Simulation summary

Crystal	System	Method	Hirshfeld charge of the CH group [e]	Hirshfeld charge of the CH<sub>2</sub> group [e]
gaseous C2H3⁻	singlet, anion of: vinyl radical	ωB97X-D3(BJ)	-0.62	-0.38